Calculations on InPd2Ag4Sb [Immm] with PBEsol (remark: doubtful: the cell and its end members may not have kept one structure) yield an excess enthalpy over a mechanical mixture of I4/mmm Ag6InSb and I4/mmm Pd6InSb of -32.80 meV atom⁻¹.
With optB86b-vdW, we obtain for InPd3Ag3Sb [Imm2] (remark: doubtful: it includes the strain energy of another functional's geometry) an excess enthalpy over a mechanical mixture of I4/mmm Ag6InSb and I4/mmm Pd6InSb of -61.16 meV atom⁻¹.